DFT results

Mo2C in Pbcn, O trapped at a vacancy of Mo, O next to 5 Mo and 2 C by r2SCAN meta-GGA (remark: not checked against measurements; the lowest interstitial has a host atom off its site, which may take a high barrier to reach; in the undisturbed crystal it would dissolve less, bind to vacancies more strongly and perhaps move faster; a lower form may have been missed) → vacancy trapping energy of interstitial oxygen neglecting zero-point energy (positive when trapping is favorable) 1.16 eV, Eb of interstitial O to the vacancy (with ZPE, Eb > 0 for attraction) 1.19 eV
diamond(100)-(2×1), with one H on each dimer atom, after replacing 1.0 H per nm² by Br, reaction H(surface) + HBr(g) → Br(surface) + H2(g), 1.01 nm² cell by RPBE//r2SCAN+rVV10 (remark: r2SCAN+rVV10 missed its lab check on metals) → average reaction energy from zero to this coverage 0.92 eV
low-cristobalite SiO2(101) (single-silanol coverage: 4.9 nm⁻²), band of the rock of CH2 bonded to two C (mixed with the C-C stretch of CH2 bonded to two C; the 3rd highest in wavenumber of 5 such; one mode per cell) at the reacting site after the step O-H* + Ir(EtCp)(cod) → O-Ir(cod)* + EtCpH (cod = 1,5-cyclooctadiene), 1.6 nm² surface cell by DFT (PBEsol) (remark: not checked against measurements; another conformer than in r2SCAN+rVV10; the product may have lower forms) → per-cell infrared absorption intensity for light polarized normal to the surface 0.2 km/mol
first saddle point along the path for aqueous-phase Si–N cleavage by HF2⁻ in a Si(NH2)2(OH)–NHSiH3 cluster representing silicon nitride, 1 further explicit water, etchant at 1 mol/L, associative path; at this point: Si-F forms by B3LYP-D4/C-PCM → Si–N distance to the leaving group 1.727 Å, imaginary frequency magnitude 152 cm-1, interatomic distance r(Si-F) for the developing bond 2.395 Å, angle between the forming bond and the leaving-group bond 174 degrees
In2O3 in the amorphous state, O atom (neighbours In at 2.16 Å (which has 6 O), In at 2.17 Å (6 O), In at 2.29 Å (6 O), In at 2.32 Å (6 O), In at 2.53 Å (6 O)), sample 5, generated by quenching, no defect introduced, smeared by 1 eV, energy axis anchored to the peak position measured for ZnO by LAK with a full core hole on r2SCAN geometries (remark: such values missed their lab check; a learned potential made the glass) → O K-edge onset energy (σ = 0.25 Mb) 531.64 eV, O K-edge absorption centroid position in the 528–548 eV window 538.28 eV, O K-edge XANES peak energy (peak 1 of 2) 533.7 eV, energy position of oxygen K-edge XANES peak 2 of 2 539.0 eV
Ta substituting for Co at the Σ11 (113)[1-10] symmetric tilt grain boundary in fluorite CoSi2, substituting on the most open Co site, one solute atom per 0.94 nm² by r2SCAN meta-GGA (remark: not checked against measurements) → segregation energy from its most stable form, off the lattice sites beside an empty Co site, in bulk CoSi2 (negative if bound) -1.55 eV
fluorinated (-111) surface of monoclinic HfO2 with 18.3 F atoms per nm², N atom (bonded to H, C and Si; one of 2 alike) of intact adsorbed SiH2(NHtBu)2, adsorbed at a surface density of 0.76 × 10¹⁴ per cm² by HSE06 ΔSCF on r2SCAN+rVV10 geometries (remark: not checked against measurements; the surface is metastable, as it has a lower form; a bond of the surface opens) → core-level N 1s binding-energy shift (relative to N bonded to H, C and Si in gaseous SiH2(NHtBu)2) 0.14 eV
near-interfacial O vacancy in the Al2O3/InP(001) heterostructure (In-terminated substrate), 1.1 Å into the amorphous Al2O3 from interface 1, the upper cation-terminated (001) face of InP against Al2O3, total charge +1, reaction: H in the O vacancy → the vacancy + H on a nearby anion by r2SCAN + harmonic transition-state theory (remark: one path at one site in one model; only H's modes are counted, with one too many at the saddle; no tunnelling; not checked against measurements) → H/D KIE for the forward step at 125 °C 0.3, H/D KIE for the forward step at 400 °C 0.6